DFT results

Formula, Space group, Case, Method, E_f [eV per atom], expt.
Sn2Zn2SbP3, C2, -, r2SCAN+rVV10, -0.19, -
Ag2LiGe, Fm-3m, -, r²SCAN, -0.12, -
Zr2Zn3O7, Cmc21, -, HSE06, -2.45, -
Re2W3Ta2, I4/mmm, -, r²SCAN, -0.19, -
Y5SiTe4, I4/m, -, r2SCAN+rVV10, -1.50, -
InNi2Ti3, P4/mmm, -, r²SCAN, -0.33, -
MgLa3O, Pm-3m, -, r2SCAN+rVV10, -1.34, -
PdPrGeSi, Cmcm, -, r²SCAN, -0.84, -
Ba3ZnTa2O9, P-3m1, -, r²SCAN, -3.11, -
ordered HgSe0.75S0.25, P-4m2, -, r2SCAN+rVV10, -0.22, -
Zr5CuIn3, P-62m, -, r²SCAN, -0.33, -
RuZn3, I4/mmm, no spin, r²SCAN, -0.17, -
HfYN2, R-3m, -, r²SCAN, -2.00, -
NaNbO3, R-3c, -, B3LYP, -2.76, NaNbO3 (Pbcm): formation enthalpy = -1315.9 kJ/mol (298 K)
SrLiP, P63/mmc, -, r²SCAN, -1.15, -
GeSbTe3, R3m, -, optB86b-vdW, -0.07, -
CrB-type niobium monoboride, Cmcm, -, r²SCAN, -0.86, -
Ga2Mg2Te5, P-3m1, -, r2SCANh, -0.70, -
In2CuAsTe2, I-4m2, -, HSE06, -0.40, -
β-tungsten disilicide, -, -, HSE06, -0.30, WSi2 (I4/mmm): formation enthalpy = -91.8 kJ/mol
Ni4Zn3Sb2O12, C2/c, -, r2SCAN+U, -1.55, -
AlReGe, P4/nmm, -, r2SCAN+rVV10, -0.24, -
Ga2Ti5C3, R-3m, -, r²SCAN, -0.90, -
Sc6Bi5Te, P-62m, -, r²SCAN, -0.94, -
Nb3Te4S2, C2/m, -, r2SCAN+rVV10, -0.76, -
Fe2Ba3TeO9, P63mc, -, r2SCAN+U, -2.33, -
Ti4ScN5, Immm, -, r²SCAN, -1.99, -
delafossite copper indium oxide, R-3m, -, HSE06, -1.22, -
KTa2Te4, C2/m, -, r2SCAN+rVV10, -0.61, -
CdSbO3, R3, -, r²SCAN, -1.34, -
NiTm2BaO5, Immm, -, r2SCAN+U, -3.20, -
chalcopyrite SnBeP2, -, -, r²SCAN, -0.30, -